Simulation summary

crystal & symmetry & theory & magnetic moment per atom [μB/atom] \\
\hline
CoIr$_4$Al$_5$ & #123 & r2SCAN meta-GGA & 0.00 \\
CsCrH$_3$ & #194 & r2SCAN meta-GGA & 0.00 \\
Hf$_3$NbFe$_2$ & #123 & r2SCAN meta-GGA & 0.00 \\
VCr$_3$Pd$_{12}$ & #123 & r2SCAN meta-GGA & 0.00 \\